Simulation summary

- Cd5S4Se (R3m, No. 160), at 4 GPa: PET-OMat-S (machine-learned potential) lowest zone-center optical phonon frequency (negative if imaginary) 23.49 cm-1
- CaHgI2 (R-3m, No. 166), +4.5% biaxial strain in the (11-20) plane, other dimensions held: DFT-r2SCAN lowest zone-center optical phonon frequency (negative if imaginary) 10.32 cm-1, relative permittivity ε_r (electronic contribution, averaged over directions) 3.272, directionally averaged long-wavelength refractive index 1.809
- YRhNiB2C (I-4m2, No. 119): DFT-PBEsol lowest zone-center optical phonon frequency (negative if imaginary) 120.2 cm-1, phonon resistivity ρ_ph perpendicular to c at T = 300 K 14.81 μΩ cm, c-axis ρ_e-ph at 300 K 13.50 μΩ cm, λ 0.206, electron mean free path at 300 K 15.72 nm
- TiAl2 (Cmmm), +6.75% shear strain between [100] and [001]: DFT-PBEsol lowest zone-center optical phonon frequency (negative if imaginary) 216.3 cm-1
- SnGe3Si6 (R3m), -1.2% biaxial strain in the (0001) plane: DFT-r2SCAN lowest zone-center optical phonon frequency (negative if imaginary) 50.98 cm-1
- TaW4Ti (Cmm2, No. 35): MACE-MPA-0 (machine-learned potential) lowest zone-center optical phonon frequency (negative if imaginary) 50.91 cm-1
- Ba2SrCa7Zn2 (I4mm, No. 107), on the lattice of Ba2SrCa7Mg2: PET-OMat-S (machine-learned potential) lowest zone-center optical phonon frequency (negative if imaginary) 37.86 cm-1
- GeSiC2 (P-6m2, No. 187), +0.5% uniaxial strain along [1-100]: rev-vdW-DF2 lowest zone-center optical phonon frequency (negative if imaginary) 45.13 cm-1, Tr(κ_L)/3 at 300 K 50.59 W/m·K, phonon thermal conductivity perpendicular to the c-axis at 300 K 75.07 W/m·K, c-axis lattice thermal conductivity at 300 K 1.627 W/m·K, average lattice thermal conductivity of the isotopically pure crystal at 300 K 53.21 W/m·K